| formula | space group | system | functional | result |
|---|---|---|---|---|
| LaAgOSe | P4/nmm | +2% uniaxial strain along [001], other dimensions held | DFT-HSE06 | calculated energy band gap 2.1 eV |
| K3YI6 | R-3, no. 148 | - | DFT-PBEsol | mean high-frequency relative permittivity 3.259; n_avg (long-wavelength limit, mean over directions) 1.805; birefringence Δn (ne − no) 0.051 |